{"compound": "Cs₂Si₂S₅", "space_group": "No. 121", "method": "r2SCAN", "electronic part of the relative permittivity at the r²SCAN level": 3.46}
{"compound": "TaLaBa₂O₆", "space_group": "No. 87", "method": "r2SCAN", "electronic part of the relative permittivity at the r²SCAN level": 4.31}
{"compound": "CdBi₂S₄", "space_group": "No. 12", "method": "r2SCAN", "electronic part of the relative permittivity at the r²SCAN level": 10.25}
{"compound": "Ba4CdZnP4", "space_group": "Cm", "method": "r2SCAN", "electronic part of the relative permittivity at the r²SCAN level": 8.91}
{"compound": "SiB₆O₁₁", "space_group": "No. 5", "method": "r2SCAN", "electronic part of the relative permittivity at the r²SCAN level": 1.61}
{"compound": "GaSc₂K₃O₆", "space_group": "No. 12", "method": "r2SCAN", "electronic part of the relative permittivity at the r²SCAN level": 3.60}
{"compound": "Sn2SF2", "space_group": "Imm2", "method": "r2SCAN", "electronic part of the relative permittivity at the r²SCAN level": 6.79}
{"compound": "magnesium oxalate (MgC₂O₄)", "space_group": "No. 14", "method": "r2SCAN", "electronic part of the relative permittivity at the r²SCAN level": 2.73}
{"compound": "chalcopyrite silver aluminum telluride", "method": "r2SCAN", "electronic part of the relative permittivity at the r²SCAN level": 7.63}
{"compound": "Zn₂TeS", "space_group": "No. 26", "method": "r2SCAN", "electronic part of the relative permittivity at the r²SCAN level": 6.64}
{"compound": "Sr₂H₂S₃O₁₂", "space_group": "No. 15", "method": "r2SCAN", "electronic part of the relative permittivity at the r²SCAN level": 2.45}
{"compound": "Cu₄PbCs₂S₄", "space_group": "No. 12", "method": "r2SCAN", "electronic part of the relative permittivity at the r²SCAN level": 7.27}
{"compound": "Kurrol's salt (sodium metaphosphate)", "space_group": "No. 14", "method": "r2SCAN", "electronic part of the relative permittivity at the r²SCAN level": 2.27}
{"compound": "indium(I) chloride (InCl)", "space_group": "No. 62", "method": "r2SCAN", "electronic part of the relative permittivity at the r²SCAN level": 6.38}
{"compound": "scandium sesquichloride (Sc₂Cl₃)", "space_group": "No. 12", "method": "r2SCAN", "electronic part of the relative permittivity at the r²SCAN level": 7.07}
{"compound": "NaLi₅C₃O₉", "space_group": "No. 1", "method": "r2SCAN", "electronic part of the relative permittivity at the r²SCAN level": 2.32}
{"compound": "KClO₄·H₂O", "space_group": "No. 1", "method": "r2SCAN", "electronic part of the relative permittivity at the r²SCAN level": 2.21}
{"compound": "CdPbCl₄", "space_group": "No. 141", "method": "r2SCAN", "electronic part of the relative permittivity at the r²SCAN level": 4.19}
{"compound": "Au₂AgCsS₂", "space_group": "No. 63", "method": "r2SCAN", "electronic part of the relative permittivity at the r²SCAN level": 5.05}
{"compound": "monoclinic BiLaOS₂", "method": "r2SCAN", "electronic part of the relative permittivity at the r²SCAN level": 10.23}
{"compound": "NaSrCuC4", "space_group": "R3m", "method": "r2SCAN", "electronic part of the relative permittivity at the r²SCAN level": 3.42}
{"compound": "LaTlSe₂", "space_group": "No. 227", "method": "r2SCAN", "electronic part of the relative permittivity at the r²SCAN level": 7.18}
{"compound": "Na₂Si₃O₇·H₂O", "space_group": "No. 14", "method": "r2SCAN", "electronic part of the relative permittivity at the r²SCAN level": 2.27}
{"compound": "Ga₄SeS₅", "space_group": "No. 1", "method": "r2SCAN", "electronic part of the relative permittivity at the r²SCAN level": 5.81}
{"compound": "PbIF", "space_group": "P4/nmm", "method": "r2SCAN", "electronic part of the relative permittivity at the r²SCAN level": 5.14}
{"compound": "GaLiNa₂P₂", "space_group": "No. 115", "method": "r2SCAN", "electronic part of the relative permittivity at the r²SCAN level": 7.60}
{"compound": "CdTl₂GeSe₄", "space_group": "No. 121", "method": "r2SCAN", "electronic part of the relative permittivity at the r²SCAN level": 8.42}
{"compound": "RhBa₂H₅", "space_group": "No. 31", "method": "r2SCAN", "electronic part of the relative permittivity at the r²SCAN level": 6.40}
{"compound": "Al₂CuLiSe₄", "space_group": "No. 7", "method": "r2SCAN", "electronic part of the relative permittivity at the r²SCAN level": 5.65}
{"compound": "lithium aluminium hydride (LiAlH₄)", "space_group": "No. 152", "method": "r2SCAN", "electronic part of the relative permittivity at the r²SCAN level": 2.52}
{"compound": "Hf₄Lu₂O₁₁", "space_group": "No. 8", "method": "r2SCAN", "electronic part of the relative permittivity at the r²SCAN level": 4.44}
{"compound": "KAsO2", "space_group": "Pbcm", "method": "r2SCAN", "electronic part of the relative permittivity at the r²SCAN level": 3.00}